Formula  Symmetry  System  measured  Theory  Energy of formation [eV per atom]
cubic Ga2Sr3O6  Pa-3  nonmagnetic calculation  -  r2SCAN  -2.67
hausmannite (Mn3O4)  -  -  formation enthalpy = -1387.8 kJ/mol (298 K)  r2SCAN  -2.08
tetragonal Mn3GeN  I4/mcm  -  -  r2SCAN  -0.39
ZnGeAsP  I212121  -  -  r2SCAN  -0.25
rhombohedral IrRbF6  R-3m  -  -  r2SCAN  -2.15
Ti7W6O30  P3  -  -  r2SCAN  -2.72
orthorhombic Au3PSe4  Pmn21  -  -  r2SCAN  0.02
tetragonal NiNa2H5  P4/nmm  -  -  r2SCAN  -0.17
tetragonal In4RuTm5  P4/mmm  -  -  r2SCAN  -0.58
rhombohedral SrSiF6  R-3m  -  -  r²SCAN+rVV10  -3.86
half-Heusler SnNiZr  -  -  -  r2SCAN  -0.75
rhombohedral Al2Zn3Te6  R3  -  -  r²SCAN+rVV10  -0.53